{"formula": "thermal ALD of ZrAl3 on Al-terminated D023-ZrAl3(110) from ZrCpCl3, then Al(CH3)3", "case": "doses: 10 Pa for 2 s then 100 Pa for 10 s, with 5 s purges", "xc": "a mean-field microkinetic model on optB88-vdW//rev-vdW-DF2 (worse than guessing on published processes)", "remark": "this model missed its lab check; the model has no sink for the precursor's carbon, so any that stays limits growth; no growth of ZrAl3, with solid ZrC favoured; that may be false, as this functional puts deposition too far uphill", "net Al growth per cycle (100 °C) [atoms/nm²]": 0.00, "net Zr growth per cycle (100 °C) [atoms/nm²]": 0.00}
{"formula": "thermal ALD of NiAl on Al/Ni-terminated NiAl(110) from Ni(CH2CHCH2)Cp, then AlCl3, then H2", "case": "doses: 10 Pa for 2 s then 100 Pa for 10 s then 100 Pa for 10 s, with 5 s purges", "xc": "a mean-field microkinetic model on rev-vdW-DF2 (worse than guessing on published processes)", "remark": "this model missed its lab check; the model has no sink for the precursor's carbon, so any that stays limits growth; no growth of NiAl, with solid C favoured; that may be false, as this functional puts deposition too far uphill; not yet steady", "net Al growth per cycle (200 °C) [atoms/nm²]": 0.076, "net Ni growth per cycle (200 °C) [atoms/nm²]": 0.12}
{"formula": "Ni2Al3 ALD (thermal, substrate: Al-terminated Ni2Al3(10-11), pulse 1: Ni(CH2CHCH2)2, pulse 2: Al(N(CH3)2)3, pulse 3: H2)", "case": "doses: 10 Pa for 2 s then 100 Pa for 10 s then 100 Pa for 10 s, with 5 s purges", "xc": "a mean-field microkinetic model on rev-vdW-DF2 (worse than guessing on published processes)", "remark": "this model missed its lab check; growth from the precursor alone may be false; the precursor already loosens a ligand as it lands; the model has no sink for the precursor's carbon, so any that stays limits growth; no growth of Ni2Al3, with solid C favoured; that may be false, as this functional puts deposition too far uphill; not yet steady", "net Al growth per cycle (200 °C) [atoms/nm²]": 0.021, "net Ni growth per cycle (200 °C) [atoms/nm²]": 0.057}
{"formula": "thermal ALD of CuAl2 on Al/Cu-terminated θ-CuAl2(101) from [Cu(iPr-amd)]2, then AlH(CH3)2", "case": "doses: 10 Pa for 2 s then 100 Pa for 10 s, with 5 s purges, iPr-amd: N,N'-diisopropylacetamidinate", "xc": "a mean-field microkinetic model on rev-vdW-DF2 (worse than guessing on published processes)", "remark": "this model missed its lab check; growth from the precursor alone may be false; the precursor already loosens a ligand as it lands; the model has no sink for the precursor's carbon, so any that stays limits growth; saturation is unsure, as dense layers rebuild the surface; the cycles deposit an excess of the co-reactant's metal, off the film's composition, with solid Al4C3 favoured; the amount may depend on the film's assumed reach; the co-reactant alone keeps depositing its own metal", "net Al growth per cycle (300 °C) [atoms/nm²]": 1.6e+06, "net Cu growth per cycle (300 °C) [atoms/nm²]": 21}
{"formula": "thermal ALD of RuAl on Al-terminated RuAl(100) from Ru(acac)2(CO)2, then AlH(CH3)2", "case": "doses: 10 Pa for 2 s then 100 Pa for 10 s, with 5 s purges, acac: acetylacetonate", "xc": "a mean-field microkinetic model on optB88-vdW//rev-vdW-DF2 (worse than guessing on published processes)", "remark": "this model missed its lab check; the precursor already loosens a ligand as it lands; the model has no sink for the precursor's carbon, so any that stays limits growth; some by-products' volatility is assumed; no growth of RuAl, with solid Al2O3 favoured; that may be false, as this functional puts deposition too far uphill", "net Al growth per cycle (200 °C) [atoms/nm²]": 0.046}
{"formula": "Co(iPr-DAD)2/AlCl3/H2 thermal ALD process for CoAl on Al/Co-terminated CoAl(110)", "case": "doses: 10 Pa for 2 s then 100 Pa for 10 s then 100 Pa for 10 s, with 5 s purges, iPr-dad: 1,4-diisopropyl-1,4-diazabutadiene", "xc": "a mean-field microkinetic model on optB88-vdW//rev-vdW-DF2 (worse than guessing on published processes)", "remark": "this model missed its lab check; the model has no sink for the precursor's carbon, so any that stays limits growth; self-limited growth, off the film's composition", "net Al growth per cycle (400 °C) [atoms/nm²]": 0.060, "net Co growth per cycle (400 °C) [atoms/nm²]": 0.59}
{"formula": "thermal ALD of Al3Sc on Al/Sc-terminated Al3Sc(111) from ScBr3, then Al(C2H5)3", "case": "doses: 10 Pa for 2 s then 100 Pa for 10 s, with 5 s purges", "xc": "a mean-field microkinetic model on rev-vdW-DF2 (worse than guessing on published processes)", "remark": "this model missed its lab check; no growth of Al3Sc, with solid C favoured; that may be false, as this functional puts deposition too far uphill; not yet steady; growth may be false, as a reactant would probably just condense; a gap in growth may be false, as a full layer can jam in the model", "net Al growth per cycle (300 °C) [atoms/nm²]": 0.13, "net Sc growth per cycle (300 °C) [atoms/nm²]": 0.00}